Task: estimate the r2SCAN+rVV10 on rescaled rev-vdW-DF2 geometries result for Ga_W in WSi₂(112) (tetragonal, Si-terminated, site depth 3.1 Å) (remark: the same calculation in rev-vdW-DF2 missed its lab check on pure metals).
Answer: formation energy of substitutional Ga at the W site relative to GaH₃(g) − 3/2 H₂(g) and W(s) 1.47 eV and segregation energy ΔE_seg referenced to a like site 5.1 Å beneath the surface (negative values favour this site) -0.48 eV

Task: estimate the rev-vdW-DF2 result for Si in place of one Mo atom 2.3 Å below the stepped Mo(321) surface (remark: this method missed its lab check on pure metals).
Answer: E_f(Si_Mo) with respect to solid Si and Mo -0.36 eV and segregation energy ΔE_seg referenced to a like site 4.0 Å beneath the surface (negative values favour this site) 0.00 eV

Task: estimate the RPBE on rescaled rev-vdW-DF2 geometries result for I in place of one Co atom 0.1 Å below the Co/Si-terminated CoSi(100) surface (I relaxes off the site) (remark: the same calculation in rev-vdW-DF2 missed its lab check on pure metals; the clean slab may be magnetic; metastable, as the impurity lies lower away from the site).
Answer: E_sub (I from HI(g) − ½ H₂(g), Co to FM bulk Co) 0.24 eV

Task: estimate the BEEF-vdW on rescaled rev-vdW-DF2 geometries result for Sb in place of one Ru atom 3.9 Å below the stepped Ru(10-15) surface (remark: the same calculation in rev-vdW-DF2 missed its lab check on pure metals).
Answer: formation energy of substitutional Sb at the Ru site relative to SbH₃(g) − 3/2 H₂(g) and Ru(s) -0.61 eV

Task: estimate the RPBE on rescaled rev-vdW-DF2 geometries result for I in place of one Si atom in the top plane of the Ru/Si-terminated CsCl-type RuSi(110) surface (I relaxes off the site) (remark: the same calculation in rev-vdW-DF2 missed its lab check on pure metals).
Answer: formation energy of substitutional I on the Si site relative to HI(g) − 1/2 H₂(g) and Si(s) 0.43 eV and segregation energy ΔE_seg referenced to a like site 4.2 Å beneath the surface (negative values favour this site) -5.24 eV

Task: estimate the PBEsol on r2SCAN geometries result for Ge substituting for Ru in amorphous Ru₅₀Ta₅₀ (site-averaged) (remark: not checked against measurements; a learned potential made the glass; only 2 sites gave a value).
Answer: substitution energy relative to bulk Ge and bulk Ru -0.52 eV

Task: estimate the rev-vdW-DF2 result for N in place of one Rh atom 2.3 Å below the Al/Rh-terminated RhAl(110) surface (N relaxes off the site) (remark: this method missed its lab check on pure metals; metastable, as the impurity lies lower away from the site).
Answer: formation energy of substitutional N at the Rh site relative to NH₃(g) − 3/2 H₂(g) and Rh(s) 3.49 eV and segregation energy ΔE_seg referenced to a like site 4.3 Å beneath the surface (negative values favour this site) -0.44 eV

Task: estimate the rev-vdW-DF2 result for the N_Cu defect 2.5 Å below the Cu(110) surface (nitrogen relaxes away from the ideal site) (remark: this method missed its lab check on pure metals; metastable, as a structure with a displaced host atom lies lower).
Answer: formation energy of substitutional N at the Cu site relative to NH₃(g) − 3/2 H₂(g) and Cu(s) 3.41 eV and segregation energy ΔE_seg referenced to a like site 3.7 Å beneath the surface (negative values favour this site) -0.07 eV

Q: What does RPBE on rescaled rev-vdW-DF2 geometries give for substitutional O at a lattice site 4.6 Å below the stepped Ir(211) surface (oxygen relaxes away from the ideal site) (remark: the same calculation in rev-vdW-DF2 missed its lab check on pure metals)?
A: The substitution energy of O for Ir (O referenced to gas-phase H₂O minus H₂, Ir to solid Ir) is 4.40 eV.

Task: estimate the PBEsol on r2SCAN geometries result for Rh substituting for W in amorphous W₅₀Si₂₀N₃₀ (site-averaged) (remark: not checked against measurements; a learned potential made the glass).
Answer: substitution energy relative to bulk Rh and bulk W 0.34 eV

Q: What does BEEF-vdW on rescaled rev-vdW-DF2 geometries give for one N atom filling a single Si vacancy in the uppermost plane of the Ni/Si-terminated NiSi (010) facet (b < a < c setting, N relaxes off-site) (remark: the same calculation in rev-vdW-DF2 missed its lab check on pure metals; a host atom moved far off its site; metastable, as a structure with a displaced host atom lies lower)?
A: The formation energy of substitutional N at the Si site relative to NH₃(g) − 3/2 H₂(g) and Si(s) is 1.92 eV and the segregation energy ΔE_seg referenced to a like site 5.0 Å beneath the surface (negative values favour this site) is -1.77 eV.

Task: estimate the BEEF-vdW on rescaled rev-vdW-DF2 geometries result for nitrogen replacing one aluminum atom in the outermost layer of the (110) surface of NiAl terminated by aluminum and nickel (nitrogen relaxes away from the ideal site) (remark: the same calculation in rev-vdW-DF2 missed its lab check on pure metals).
Answer: formation energy of substitutional N at the Al site relative to NH₃(g) − 3/2 H₂(g) and Al(s) 2.87 eV and segregation energy ΔE_seg referenced to a like site 4.2 Å beneath the surface (negative values favour this site) -1.57 eV